DFT results

r2SCAN+rVV10 run on slab model of the orthorhombic Pca21 Hf0.5Zr0.5O2 (111) surface (free-standing, 5 cation layers), polarization along the c axis, alternating Hf/Zr layers, coverage of 4 H2O per 45 Å² on each surface (remark: not checked against measurements; some molecules are loosely bound and turn easily; sensitive to the arrangement of H) finished: electron potential energy in vacuum outside the positive polar surface minus that outside the negative one = -1.45 eV, IP − IP_bare (each from the bulk valence band edge and averaged over both faces) = -1.43 eV